Q: What does rev-vdW-DF2 give for the band of the antisymmetric Al-O stretch of O bonded to three Al and Mo (the higher in wavenumber of 2 such; one mode per cell) at the reacting site after the step MoF6 → MoF5* + F* on Al₂O₃(0001) (α phase, bare surface) (computational cell 1.4 nm² in area) (remark: the product may have lower forms)?
A: The mean bond length ⟨r⟩ of the stretching bonds is 1.842 angstrom.

Q: What does ωB97M-V/C-PCM//B3LYP-D4 give for the Si–H bond-breaking reaction of SiH(OH)₂-H with HF in water (with 3 extra explicit water molecules and 1 M etchant, via an associative route) (remark: this method missed its lab check)?
A: The ΔG of the reactant complex vs. separated reactants (25 °C) is 19.8 kJ mol⁻¹, the free energy of TS1 with respect to the isolated reactants at 25 °C (Si–F formation with 2 H transfers) is 61.3 kJ mol⁻¹, the Gibbs free energy of the intermediate (adduct) relative to the separated reactants at 25 °C is 47.8 kJ mol⁻¹, the ΔG_TS2 (Si-H breaking + H transfer, T = 25 °C, relative to the free reactants) is 72.4 kJ mol⁻¹ and the relative free energy of the product complex (PC) at 25 °C, with the sum of the isolated reactants set to zero is -97.4 kJ mol⁻¹.

Task: estimate the r2SCAN with semicore states result for an In atom (bonded to 6 O at 2.12 to 2.41 Å) in non-crystalline In-Zn oxide of metal composition In:Zn = 2:1 (quenched sample no. 8, free of defects) (remark: such values missed their lab check, which had only other elements; a learned potential made the glass; the sign means little, as η is near 1).
Answer: ¹¹⁵In quadrupole coupling C_Q (eQV_zz/h) 159 MHz

Task: estimate the rev-vdW-DF2 result for MgCp2 adsorbed on bare RuAl(110) (coverage 1.00 per nm², intact) (remark: the same calculation in r2SCAN+rVV10 missed its lab check; partly dissociated, with a bond stretched by over 18%; at best metastable, as a reacted form is lower in r2SCAN+rVV10).
Answer: E_ads (negative for stable adsorption) -2.12 eV

Task: estimate the ωB97X-D3(BJ) result for the gas-phase exchange Ru(CH₂CHCH₂)₂(cod) + SiH₂Cl₂ = Ru(CH₂CHCH₂)(cod)Cl + SiH₂ClCH₂CHCH₂ (cod: 1,5-cyclooctadiene).
Answer: Ru-Cl distance (new bond, first product) 2.35 angstrom, Mayer's bond order for the new ruthenium-chlorine bond in the first-listed product 0.82, first product's Hirshfeld charge on ruthenium 0.41 e, r(Si–C) for the bond formed in the second product 1.87 angstrom, Mayer bond order of the new Si-C bond in the second product 1.05 and Hirshfeld charge of the silicon atom in the second product 0.34 e

Q: What does r2SCAN-D4//rev-vdW-DF2 give for gaseous Ti2(OiPr)4Cl4 in the saturated vapor over solid Ti2(OiPr)4Cl4 (molecular crystal, space group P21/c, Z = 2 in the primitive cell) (remark: the same calculation in rev-vdW-DF2 missed its lab check on differences between like compounds; melting and decomposition are ignored; this method overstates metal-organics' vapor pressures, on average over tenfold; a very soft mode may overstate the entropy and pressure)?
A: The equilibrium mole fraction at the temperature corresponding to a vapor pressure of 1 mmHg is 2.1e-05.

Task: estimate the PBE0-D3(BJ)//ωB97X-D3(BJ) result for the reactant complex of the gas-phase oxidative addition Ru(acac)2(CO) + HI → RuH(acac)2I(CO) (singlet; acac: acetylacetonate) (remark: not checked against measurements).
Answer: relative enthalpy ΔH at 298 K (isolated reactants taken as zero) -45.6 kJ mol⁻¹

Q: What does DFT (PBEsol) give for the 8-formula-unit BaTiO₃ perovskite supercell with 4 La substituted for Ba and 4 Al for Ti (Cc structure, single quasi-random supercell, no applied stress, pseudo-cubic axes a, b, c from shortest to longest) (remark: not checked against measurements)?
A: The lattice parameter a is 3.878 angstrom, the b is 3.878 angstrom, the c-axis lattice constant is 3.886 angstrom, the cell volume divided by the number of formula units is 58.43 Å^3 and the ⟨B–X–B⟩ angle (B = octahedral cation, X = bridging anion) is 174.8 deg.

Q: What does optB88-vdW//rev-vdW-DF2 give for CH₃I* → CH₃* + I* on Co/Si-terminated CoSi₂(110) (remark: the same calculation in rev-vdW-DF2 missed its lab check)?
A: The forward activation barrier from the adsorbed reactant is 0.90 eV and the E_TS relative to the gas-phase reactant is 0.03 eV.

Task: estimate the rev-vdW-DF2 result for CH₃CH(CH₃)OH* → CH₃CH(CH₂)OH* + H* on Ru(0001) precovered with 1.3 dmpd nm⁻² (1.59 nm² cell, dmpd: 2,4-dimethylpentadienyl) (remark: this method missed its lab check on clean surfaces' barriers; the clean surface's cell may differ in width).
Answer: ΔE_a,app (covered − clean), with gas-phase reference states 0.23 eV

Task: estimate the r2SCAN+rVV10 result for the reaction H2(g) + Cl* → H* + HCl(g) (exchange with a surface group; the molecule's H atom bonds to the surface group's Cl atom, and the rest of the molecule stays on the surface) at a surface Al atom on otherwise uncovered (110) surface of AlSb (Sb-H at a neighbouring site, 1.61 nm² periodic surface cell) (remark: not checked against measurements).
Answer: activation energy from the start of the reaction path 1.78 eV, TS energy vs. separated reactants 1.67 eV and max(E_j − E_i) over all states i and later states j of the reaction path, including the desorbed state 1.78 eV

Q: What does HSE06//r2SCAN+rVV10 give for Ge(100) slab with HCl uptake of 6.3 molecules per square nanometre, built from the bare p(2×2) surface with buckled dimers (periodic surface cell, 1.28 nm² in area) (remark: a rebuilt layer, which a real surface needn't reach; r2SCAN+rVV10 missed its lab check on level shifts)?
A: The energy of the highest occupied electronic state in the slab's upper half, with the vacuum level at zero is -6.35 eV and the local LUMO energy in the slab's upper half (vacuum level as zero) is -4.42 eV.